DFT results

Q: What does r²SCAN give for a neutral Ga-on-Sc antisite in Sc2CoNiGa10 (P4/mmm) (28 atoms per supercell)?
A: The density of states within about 0.4 eV of the Fermi level is 0.320 states/eV per atom.

Q: What does GGA-PBEsol give for Ta replacing Yb in hexagonal Laves phase YbOs2 (1/12 substitution)?
A: The density of states within about 0.4 eV of the Fermi level is 2.797 states/eV per atom.

Task: estimate the GGA-PBEsol result for C replacing N (site 2 of 3) in Cr3N2 (C2/m) (1/18 substitution).
Answer: density of states within about 0.4 eV of the Fermi level 0.818 states/eV per atom

Task: estimate the BEEF-vdW result for ScCo2Zn (Cmcm).
Answer: density of states within about 0.4 eV of the Fermi level 1.042 states/eV per atom, spin polarisation near the Fermi level -22.69 % and largest spin moment on one atom 0.247 μB